InGaZnO4 (amorphous, 6.9 surface OH per nm²), N atom (bonded to 2 C and Zr, and to Ga of the surface; N-C 1.47 to 1.48 Å, N-Zr 2.26 Å, N-surface Ga 2.07 Å) of intact adsorbed ZrCp(NMe2)3, at a coverage of 0.86/nm² by r2SCAN ΔSCF on r2SCAN+rVV10 geometries (remark: not checked against measurements; one small patch, and a learned potential made the glass; the surface is metastable, as it has a lower form; at best metastable, as a reacted form is lower) -> N 1s core-level shift (CLS) vs. gas-phase CpZr(NMe2)3 N bonded to 2 C and Zr, mean of 3 alike atoms 1.00 eV, initial-state part of the N 1s shift (relative to N bonded to 2 C and Zr in gaseous ZrCp(NMe2)3, a mean over 3 such atoms) 1.95 eV, final-state (screening) part of the N 1s shift (relative to N bonded to 2 C and Zr in gaseous ZrCp(NMe2)3, a mean over 3 such atoms) -0.95 eV